First-principles data

formula & case & theory & remark & result \\
\hline
freestanding ZrO$_{2}$ membrane with (001) faces and 6 cation layers, derived from the polar oIII polymorph (Pca2_1) & P along c, 1 F⁻ adsorbed on the P+ surface and 1 F substituting for O on the P− surface per 27 Å² & one-shot HSE06 on r²SCAN+rVV10 orbitals and geometries & not checked against measurements & surface energy (mean of both faces, relative to the crystal and free HF and H2O at 0 K) 0.9 J/m²; energy relative to the bulk monoclinic (P21/c) phase and free HF and H2O at 0 K 324.8 meV per cation; energy of the crystal that it was cut from relative to the bulk monoclinic (P21/c) phase 62.4 meV per cation \\
free-standing Hf$_{0.5}$Zr$_{0.5}$O$_{2}$ slab (parent phase: non-polar orthorhombic Pbcn, orientation: (011), cation layers: 8) & indexed with a = 4.9 Å, b = 5.7 Å, c = 5.2 Å, alternating Hf/Zr layers, no adsorbates & LDA on r²SCAN+rVV10 geometries & not checked against measurements & surface energy (mean of both faces) 1.8 J/m²; energy relative to the bulk monoclinic (P21/c) phase 722.7 meV per cation; energy of the crystal that it was cut from relative to the bulk monoclinic (P21/c) phase 194.4 meV per cation; magnitude of the difference between its faces' vacuum levels 0.27 eV \\
substrate-free HfO$_{2}$ film 4 cation layers thick, cut parallel to the (011) plane of the monoclinic P21/c crystal & bare surfaces & LDA on r²SCAN+rVV10 geometries & not checked against measurements & surface energy (mean of both faces) 1.8 J/m²; energy relative to the bulk monoclinic (P21/c) phase 1022.0 meV per cation; magnitude of the difference between its faces' vacuum levels 0.00 eV \\